Simulation summary

With r²SCAN, we obtain for orthorhombic sodium ditungstate(010) (space group Cmc2$_1$) (Na termination above O, from the bulk band edges) a CBM depth below vacuum of 4.03 eV.

With HSE06, we obtain for the (110) surface plane of clinoenstatite (magnesium metasilicate) (2 O termination above 2 Mg, from the bulk band edges) a CBM depth below vacuum of 2.03 eV.

With HSE06, we obtain for monoclinic Cu$_5$YBa$_2$S$_6$(010) (space group C2/m) (Cu5YBa2S6 termination above Cu5YBa2S6, from the bulk band edges) a CBM depth below vacuum of 2.73 eV.

With HSE06, we obtain for tetragonal Bi$_2$DyO$_4$Br(102) (space group P4/mmm) (O termination above O and Bi, from the bulk band edges) (remark: 4f levels left out) a CBM depth below vacuum of 4.03 eV.

With r²SCAN, we obtain for the (010) face of Sm3InS6 (space group Pnnm) (terminated by half a plane of In over S, from the bulk band edges) (remark: 4f levels left out) a CBM depth below vacuum of 5.16 eV.

With r²SCAN+rVV10, we obtain for tetragonal Cd$_2$TeSe(001) (space group P$\bar{4}$m2) (a half-occupied layer of Cd termination above Se, from the bulk band edges) a CBM depth below vacuum of 4.60 eV.

Calculations on monoclinic AgTiO$_5$As(11$\bar{1}$) (space group C2/c) (Ag termination above O, from the bulk band edges) with r²SCAN yield a CBM depth below vacuum of 5.04 eV.

Calculations on rhombohedral calcium cyanamide(01$\bar{1}$2) (space group R$\bar{3}$m) (N termination above CaC, from the bulk band edges) with HSE06 yield a CBM depth below vacuum of 0.62 eV.

Calculations on beta-yttrium disilicate(010) (space group C2/m) (Y termination above 2 O, from the bulk band edges) with HSE06 yield a CBM depth below vacuum of -0.31 eV.

With HSE06, we obtain for the (100) face of KBiP2S7 (space group P21/c) (terminated by KS2 over S, from the bulk band edges) a CBM depth below vacuum of 2.89 eV.

With r²SCAN, we obtain for monoclinic NbGaCa$_4$O$_8$(10$\bar{2}$) (space group P2$_1$/c) (Ca termination above O, from the bulk band edges) a CBM depth below vacuum of 0.03 eV.

With HSE06, we obtain for tetragonal GaAgGeSe$_4$(110) (space group I$\bar{4}$) (a half-occupied layer of Se termination above AgGaSe$_2$, from the bulk band edges) a CBM depth below vacuum of 4.74 eV.

With HSE06, we obtain for rhombohedral AlLaH$_6$(01$\bar{1}$2) (space group R$\bar{3}$m) (H termination above 2 H, from the bulk band edges) a CBM depth below vacuum of 2.74 eV.

With r²SCAN, we obtain for the (110) surface of LiCa2C3H (space group P4/mbm) (ending in Ca over C, from the bulk band edges) a CBM depth below vacuum of 1.65 eV.

Calculations on the (011) surface of Cs3MnO3 (space group P-1) (ending in Cs over Cs and Cs, from the bulk band edges) with HSE06 (remark: The ionisation energy lies outside the usual range, so it may be wrong) yield a CBM depth below vacuum of -0.68 eV.

Calculations on chalcopyrite magnesium germanium arsenide(001) (a half-occupied layer of As termination above MgGe, from the bulk band edges) with r²SCAN yield a CBM depth below vacuum of 4.08 eV.